Calculated properties

1. ordered GeS0.5Se0.5 [Pmc21], nanosheet, layer count 3: r2SCAN+rVV10 (remark: doubtful) conduction band minimum below the vacuum level 3.5 eV